H-MoTe₂ (one layer) over a polar α-In₂Se₃-prototype Ga₂Te₃ monolayer (2×2 on √3×√3 cells, rotated by 30°, the polar layer strained to fit, as the polar layer's dipole switches from away from H-MoTe2 to toward it) was studied in rev-vdW-DF2 with spin-orbit coupling (remark: not checked against measurements; rough, as the gap is nearly or fully closed), where its change in the valence band offset (H-MoTe2's edge minus the polar layer's) equals -0.524 eV, its change in the conduction band offset (H-MoTe2's edge minus the polar layer's) equals -0.553 eV and its change in the mean electrostatic potential at H-MoTe2's atoms relative to the polar layer's equals 0.529 V.